r2SCAN+rVV10 run on LiVCl4 (P2/c) finished: heat of formation = -1.8 eV/atom
DFT-r2SCAN run on Sm2Tc3Si4 (P21/c) finished: heat of formation = -0.7 eV/atom
DFT-r2SCAN run on Ca5Al9 (R-3m) finished: heat of formation = -0.3 eV/atom
DFT-HSE06 run on spinel Ag2MoO4 finished: heat of formation = -1.2 eV/atom [lab value: formation enthalpy -840.6 kJ/mol, or -1.245 eV/atom (298.15 K)]
DFT-r2SCAN run on YHf3N4 (R-3m) finished: heat of formation = -1.9 eV/atom
DFT-HSE06 run on CuBC4N4 (P-43m) finished: heat of formation = 0.2 eV/atom
DFT-r2SCAN run on Sc3ZrO (Cm) finished: heat of formation = -1.3 eV/atom
DFT-r2SCAN run on NaAg3O2 (Ibam) finished: heat of formation = -0.6 eV/atom
r2SCAN+rVV10 run on La2H3O (Pn-3m) finished: heat of formation = -1.5 eV/atom
DFT-r2SCAN run on SrPd4As2 (P42/mnm) finished: heat of formation = -0.7 eV/atom
DFT-PBEsol run on Ag3O (P-31m) finished: heat of formation = -0.1 eV/atom
DFT-r2SCAN run on Sc3GaC (Pm-3m) finished: heat of formation = -0.8 eV/atom
r2SCAN+rVV10 run on MgCdSe2 (Pna21) finished: heat of formation = -1.1 eV/atom
HSEsol run on Mg3CdS4 (R-3m) finished: heat of formation = -1.4 eV/atom
DFT-r2SCAN run on RbGeIO6 (P312) finished: heat of formation = -1.1 eV/atom
r2SCAN+U run on Mn2Cr3O12 (P21/c) finished: heat of formation = -1.7 eV/atom
rev-vdW-DF2 run on NdB (Cmcm) finished: heat of formation = -0.3 eV/atom
DFT-r2SCAN run on CrTi4N5 (I4/m) finished: heat of formation = -1.7 eV/atom
DFT-r2SCAN run on CaBe2As2 (P-3m1) finished: heat of formation = -0.8 eV/atom
DFT-r2SCAN run on Ga4SnO7 (Pmn21) finished: heat of formation = -1.9 eV/atom
DFT-r2SCAN run on Mg3NiO4 (Pm-3m) finished: heat of formation = -2.5 eV/atom
DFT-r2SCAN run on TaPdSi (Pnma) finished: heat of formation = -0.6 eV/atom
DFT-r2SCAN run on Cd6SbO8 (Fm-3m) finished: heat of formation = -1.3 eV/atom
DFT-r2SCAN run on Ti3MnCo4 (R-3m) finished: heat of formation = -0.4 eV/atom